DFT results

Within DFT (PBEsol), PtPdFe3 [I4mm] is found to have a density of states within about 0.2 eV of the Fermi energy of 0.914 states/eV per atom, a spin polarization near the Fermi level of -15.16 % and a largest single-site spin moment (m_max) of 2.828 Bohr magnetons.
Within SevenNet-0+D3(BJ) (machine-learned potential), AuAlSiO₄ [I-4] is found to have a heat of formation of -2.12 eV per atom.
Within DFT (r2SCAN), Zn₂SeTe [Pmmn] is found to have a heat of formation of -0.36 eV per atom.
the lead niobium sulfide PbNb₆S₁₆ [Amm2] was studied in DFT (PBEsol), where its density of states within about 0.4 eV of the Fermi energy equals 0.354 states/eV per atom.